Simulation summary

| compound | space group | method | volume [Å³ per atom] |
|---|---|---|---|
| NaTmS2O8 | P21/m | CHGNet 0.3.0 (machine-learned potential) | 14.0 |
| Bi₂Sb₂SeTe₅ | P2/m, No. 10 | DFT (LDA) | 30.6 |
| ZrTiSiGeTe₂ | Pmm2, No. 25 | DFT-PBEsol | 19.9 |
| LaRh₂NiGa₄ | R-3m, No. 166 | PET-OMat-S (machine-learned potential) | 17.3 |